DFT results

According to DFT-r2SCAN, LaRuOsSi₂ (I4̄m2) has an average volume per atom of 17.9 Å³ per atom.
At the DFT-r2SCAN level, interstitial He in U3GeSi4 (Amm2) shows a binding energy for single-He insertion of -1.27 eV, a lattice volume expansion due to a single helium interstitial of 6.1 Å3 and a change in the cell's net magnetic moment due to a single helium interstitial of 0.07 μB.
At the r²SCAN+rVV10 level, CsNi12Ge4Te8 (P-6m2) shows a ρ of 6.05 g/cc, an E_hull (compound itself excluded from the hull) of 45 meV/atom, a cohesive energy of 4.13 eV atom⁻¹ and an electronic DOS g(EF) of 0.49 per eV per atom.
At the DFT-r2SCAN level, dimanganese boride (P4/nmm) shows a largest local moment of 3.09 μB, a spontaneous magnetization of 0.00 T, a Fermi-level spin polarization magnitude of 0.00 % and an E(lowest non-FM order) − E(FM) of -104 meV per magnetic atom.
At the r²SCAN+U level, Na₂₀CoMo₉O₄₀ (I4̄) shows a heat of formation of -2.04 eV atom⁻¹.
According to HSE06 (on a learned potential's structures, which DFT didn't relax again where its forces were small, with any size correction from that potential's own relaxations, and in HSE06's lattice), GeO2 (C2/c) (ion: H, by: interstitial, directions: 3) has a 3D migration barrier of interstitial H (HSE06) of 0.43 eV.
According to r²SCAN+rVV10, Na₂Sn₃B₃N₃Se₄ (P321) has a heat of formation of -0.92 eV atom⁻¹.
According to DFT-r2SCAN, Zr₂N₂Te (P3̄m1) has a ρ of 6.69 g/cc, an E_hull (compound itself excluded from the hull) of -59 meV/atom, a cohesive energy of 6.28 eV atom⁻¹ and an electronic DOS g(EF) of 0.11 per eV per atom.
At the r²SCAN+rVV10 level, barium thorate(001) (Pnma) shows a surface energy per unit area of 1.15 J/m².
At the DFT-r2SCAN level, the (110) surface of orthorhombic WO2 (Pnma) shows a surface energy per unit area of 1.69 J/m².
At the r²SCAN+rVV10 level, La₂SiF₂(0001) (P3̄m1) (atoms: as cut) shows an ionization potential (semilocal DFT) of 2.99 eV and a χ (semilocal DFT) of 2.71 eV.
According to DFT-r2SCAN, Au2MnAl (Fm-3m) has a largest local moment of 4.10 μB, a spontaneous magnetization of 0.75 T, a Fermi-level spin polarization magnitude of 31 % and an E(lowest non-FM order) − E(FM) of 5 meV per magnetic atom. In experiments on Au2MnAl (Fm-3m), the saturation magnetisation is 0.406 T (low temperature, T to 0 K).